Simulation summary

Within DFT-r2SCAN, Sc2PdZn (P4/mmm) is found to have a mean Bader charge on scandium atoms of 1.53 e, a mean Bader charge on palladium atoms of -1.74 e and a mean Bader charge on zinc atoms of -1.31 e. Na3Ce2YSe6 (C2/m) was studied in r²SCAN+rVV10, where its me* equals 2.20 m_0. C6H12CuN2O4 (P21/c) was studied in DFT-HSE06, where its max abs(m) in Cu atomic spheres equals 0.73 μB. ordered Hf1.5Zr0.5Rh (P4/mmm) was studied in DFT-r2SCAN, where its unscreened Drude ħω_p equals 4.20 eV, its unscreened plasma energy (minimum over polarisation directions) equals 3.05 eV, its position of the lowest plasmon resonance equals 13.08 eV, its −ε′/ε″ (633 nm) equals 0.36, its solar energy absorption of an opaque layer equals 38 % and its light transmittance τv of a 10 nm layer equals 26 %.